Computed values

Calculations on a nanosheet of Bi5SbTe9 (Cm) (number of layers: 1) with r2SCAN+D4 yield an electron affinity χ of 4.29 eV.
Calculations on the (010) surface plane of ordered CuGa0.5Al0.5O2 (C2/m) (film thickness 5.9 Å) with PBE yield an electron affinity χ of 3.89 eV.
With PBE+D3, we obtain for the (11-20) surface of BeSiP2 (R3m) (9.0 Å film) an electron affinity χ of 5.09 eV.
With r2SCAN, we obtain for the (11-20) surface plane of KNO3-III (film thickness 8.3 Å) an electron affinity χ of 2.82 eV.
With PW91, we obtain for the (100) surface plane of ordered Zr0.5Ti0.5O2 (I-4m2) (film thickness 9.7 Å) an electron affinity χ of 4.02 eV.
With HSE06@PBE, we obtain for a film, in (010) orientation, of ZrSiN2F2 (thickness: approx. 7 Å, indexing: ordered cell, substitution: Cl for outermost F) an electron affinity χ of 2.47 eV.
Calculations on the (11-20) surface plane of ordered MgCl1.5Br0.5 (P-6m2) (film thickness 10.8 Å) with LDA yield an electron affinity χ of 4.15 eV.
With PBE, we obtain for the (001) surface plane of Si (5.4 Å thick hydrogen-passivated film) an electron affinity χ of 3.37 eV.
Calculations on a (001) film of PbSe (about 9 Å thick) with LDA yield an electron affinity χ of 4.04 eV.
With PBEsol, we obtain for the (11-20) surface plane of alpha-GeTe (film thickness 4.2 Å) an electron affinity χ of 4.10 eV. Experiment gives GeTe (R3m) an electron affinity of 4.2 eV (2e+20 carriers per cm³, from Al-Al2O3-GeTe junction, tunnelling).
Calculations on the (010) surface plane of Ta2O5 (Pmmn) (film thickness 6.6 Å) with optB86b-vdW yield an electron affinity χ of 3.87 eV. In experiments on Ta2O5 (phase not stated), the electron affinity is 3.3 eV.
With r2SCAN+D3(BJ), we obtain for a sheet of Al2PCl (Pmn21) (1 layer) an electron affinity χ of 5.35 eV.
Calculations on a sheet of Sb2SeTe2 with PBEsol (remark: doubtful) yield an electron affinity χ of 4.33 eV.
Calculations on the (001) surface plane of rutile-type SiO2 (film thickness 6.7 Å) with r2SCAN yield an electron affinity χ of 4.18 eV. Experimentally, SiO2 (phase not stated) has an electron affinity of 0.9 eV.
Calculations on a nanosheet of W2MoS5Se (Cm) (number of layers: 1) with PBE+D3(BJ) (remark: doubtful) yield an electron affinity χ of 3.99 eV.
Calculations on the (11-20) surface plane of NaBiSSe (R3m) (film thickness 8.3 Å) with PBEsol yield an electron affinity χ of 3.21 eV.
With LDA, we obtain for the (10-10) surface plane of Cd3MgZn2O6 (P31m) (film thickness 5.1 Å) an electron affinity χ of 4.56 eV.
With r2SCAN+rVV10, we obtain for the (001) surface plane of wolframite-type InTaO4 (film thickness 10.3 Å) an electron affinity χ of 3.72 eV.
Calculations on the (100) surface plane of tetragonal perovskite SrHfO3 (film thickness 5.7 Å) with PBE yield an electron affinity χ of 0.89 eV.
With PBEsol+D3(BJ), we obtain for the (100) surface of In5P3Sb2 (Imm2) (6.5 Å film) an electron affinity χ of 4.37 eV.
With PBEsol, we obtain for the (11-20) surface plane of Al3PAs2 (P3m1) (film thickness 5.9 Å) an electron affinity χ of 5.18 eV.
With HSE06, we obtain for a film, in (010) orientation, of KO3Cl (thickness ≈ 11 Å) an electron affinity χ of 0.95 eV.
With r2SCAN+D4, we obtain for the (100) surface plane of α-CdSO4 (film thickness 16.4 Å) an electron affinity χ of 4.58 eV.
Calculations on the (100) surface of Pb2SSe (P4/nmm) (4.2 Å film) with HSE06@PBE yield an electron affinity χ of 2.98 eV.